DFT results

According to r²SCAN+rVV10, KPrTe4 (P4/nbm) has a tellurium 5p band centre (filled states only, valence band top at zero) of -2.83 eV. At the r²SCAN+rVV10 level, rhombohedral LaMg3Bi3 (R-3) shows a bismuth 6p band centre (filled states only, valence band top at zero) of -1.92 eV. At the r²SCAN+rVV10 level, Cs2Hg2ThS5 (P2/c) shows a thorium 5f band centre (filled states only, valence band top at zero) of -0.82 eV, a S 3p orbital occupancy per atom of 4.9 and a sulfur 3p band centre (filled states only, valence band top at zero) of -1.39 eV. At the r²SCAN+rVV10 level, trigonal ordered Cs0.5Rb0.5BBr4 (P-3) shows a bromine 4p band centre (filled states only, valence band top at zero) of -1.42 eV. According to r²SCAN+rVV10, rhombohedral CsTlGa2Br8 (R-3) has a gallium 4s band centre (filled states only, valence band top at zero) of -7.11 eV, a Ga 4p orbital occupancy per atom of 1.6, a Br 4p orbital occupancy per atom of 5.3 and a bromine 4p band centre (filled states only, valence band top at zero) of -1.45 eV. According to r²SCAN+rVV10, Rb2Na3InI6 (C2/m) has an iodine 5p band centre (filled states only, valence band top at zero) of -1.77 eV. At the r²SCAN+rVV10 level, tetragonal MnAl2Te4 (P-42m) shows a tellurium 5p band centre (filled states only, valence band top at zero) of -2.49 eV. According to r²SCAN+rVV10, tetragonal Rb2TaSeCl5 (I4mm) has a chlorine 3p band centre (filled states only, valence band top at zero) of -2.58 eV. According to r²SCAN+U+rVV10, trigonal KSnVCl6 (P312) has a vanadium 3d band centre (filled states only, valence band top at zero) of -2.53 eV, a Cl 3p orbital occupancy per atom of 5.5 and a chlorine 3p band centre (filled states only, valence band top at zero) of -3.16 eV. At the r²SCAN level, monoclinic MnSc2Se2S2 (Cm) shows a sulfur 3p band centre (filled states only, valence band top at zero) of -2.94 eV. At the r²SCAN+rVV10 level, rhombohedral TlCaTeBr (R3m) shows a tellurium 5p band centre (filled states only, valence band top at zero) of -1.36 eV, a Br 4p orbital occupancy per atom of 5.7 and a bromine 4p band centre (filled states only, valence band top at zero) of -3.40 eV. According to r²SCAN+rVV10, orthorhombic KBaNbS4 (Pnma) has a sulfur 3p band centre (filled states only, valence band top at zero) of -1.80 eV.